DFT results

bare W(110), reaction MoCp2H2 → MoH(C5H5)2* + H* (MoCp2H2 = bis(cyclopentadienyl)dihydridomolybdenum) at a full inhibitor layer of aniline (bound by aniline → C6H6N* + ½ H2; 2.7 per nm²), 1.48 nm² cell
functional: rev-vdW-DF2//r2SCAN+rVV10
remark: not checked against measurements; a higher saddle may lie on the way; from a constrained structure, not a true saddle; other bonds change too; the inhibitors move aside, over an unknown barrier; the top may be a constrained point on the way into the layer
transition-state energy (relative to the separated reactants): 0.27 eV
shift of the transition-state energy by the inhibitor (inhibited less uninhibited surface, each at its best site): 4.75 eV

a-Si3N4 with an areal density of 4.3 per nm² for NH2 and 4.3 per nm² for NH, reaction N-H* + HfCl4 → N-HfCl3* + HCl at a full inhibitor layer of (3-aminopropyl)triethoxysilane (bound by APTES → SiC9H22NO3* + H*; 1.7 per nm²), less one molecule per cell,, 1.16 nm² cell
functional: optB88-vdW//r2SCAN+rVV10
remark: not checked against measurements; an unconfirmed saddle; its edge-sharing tetrahedra may be unusually reactive; one patch of a glass that a learned potential made; the slab has a lower form
transition-state energy (relative to the separated reactants): -1.71 eV
activation barrier (from the adsorbed state): 0.64 eV
shift of the transition-state energy by the inhibitor (inhibited less uninhibited surface, each at its best site): -0.49 eV

bare platinum(111), reaction Ru(dmpd)2 → Ru(dmpd)* + dmpd* (Ru(dmpd)2 = bis(2,4-dimethylpentadienyl)ruthenium), 1.07 nm² cell
functional: r2SCAN+rVV10
remark: this method missed its lab check on barriers; a higher saddle may lie on the way; an unconfirmed saddle; its electronic state is in doubt
transition-state energy (relative to the separated reactants): -1.19 eV

amorphous HfO2 surface with an OH density of 6.7 nm⁻², reaction [C2H2N3]* + HfCp(NMe2)3 → NMe2* + [C2H2N3]Hf(C5H5)(NMe2)2* (HfCp(NMe2)3 = (cyclopentadienyl)tris(dimethylamido)hafnium) at a full inhibitor layer of 1,2,4-triazole (bound by triazole + OH* → C2H2N3* + H2O; 4.2 per nm²), 1.19 nm² cell
functional: optB88-vdW//r2SCAN+rVV10
remark: not checked against measurements; an unconfirmed saddle; one patch of a glass that a learned potential made
transition-state energy (relative to the separated reactants): 0.77 eV
activation barrier (from the adsorbed state): 1.94 eV

bare Rh(111), reaction [C4H9S]* + HfCl4 → Cl* + [C4H9S]HfCl3 at a full inhibitor layer of butanethiol (bound by BuSH → C4H9S* + ½ H2; 7.0 per nm²), 0.99 nm² cell
functional: r2SCAN+rVV10
remark: not checked against measurements; an inhibitor lifts off the surface, over an unknown barrier; from a constrained structure, not a true saddle; r2SCAN+rVV10's magnetism here may be an artefact
transition-state energy (relative to the separated reactants): 3.37 eV
activation barrier (from the adsorbed state): 3.68 eV

amorphous Al2O3 surface with an OH density of 7.2 nm⁻², reaction O-[C10H23Si]* + MoO2Cl2 → O-MoOCl2(O[C10H23Si])* at a full inhibitor layer of (dimethylamino)dimethyl(octyl)silane (bound by SiMe2(nOct)(NMe2) + H* → SiC10H23* + C2H7N; 2.7 per nm²), less one molecule per cell,, 1.11 nm² cell
functional: ωB97M-V//r2SCAN+rVV10
remark: not checked against measurements; one patch of a glass that a learned potential made; the slab has a lower form
transition-state energy (relative to the separated reactants): 0.45 eV
activation barrier (from the adsorbed state): 1.00 eV
reaction energy (from the separated reactants to the adsorbed products): -0.86 eV

amorphous SiO2 surface with an OH density of 4.1 nm⁻², reaction [C8H17O3P]H* + HfCl4 → [C8H17O3P]HfCl3* + HCl at a full inhibitor layer of octylphosphonic acid (bound by OctPO3H2 + OH* → PC8H18O3* + H2O; 4.1 per nm²), 1.45 nm² cell
functional: ωB97M-V//r2SCAN+rVV10
remark: not checked against measurements; a higher saddle may lie on the way; from a constrained structure, not a true saddle; one patch of a glass that a learned potential made; the slab has a lower form; the top may be a constrained point on the way into the layer
transition-state energy (relative to the separated reactants): -0.17 eV

non-crystalline RuO2 skin on Ru(0001) carrying 3.8 OH groups per nm² (native oxide of ruthenium, modelled), reaction Ru(chd)(CO)3 → Ru(CO)3* + chd* (Ru(chd)(CO)3 = tricarbonyl(1,3-cyclohexadiene)ruthenium), 1.57 nm² cell
functional: optB88-vdW//r2SCAN+rVV10
remark: r2SCAN+rVV10 missed its lab check on barriers; its electronic state is in doubt; one patch of a glass that a learned potential made; the saddle may be that of another motion
transition-state energy (relative to the separated reactants): 0.44 eV